DFT results

* perovskite-type LaAlO3, (110)-oriented film under -2% biaxial strain, space group Imma: r2SCAN+rVV10 (remark: not checked against measurements) average La bond length 2.624 Å, min. La bond length 2.512 Å, effective coordination number of La 11.4, maximum atomic displacement of La relative to its ideal position 0.01 Å, average Al bond length 1.879 Å, min. Al bond length 1.862 Å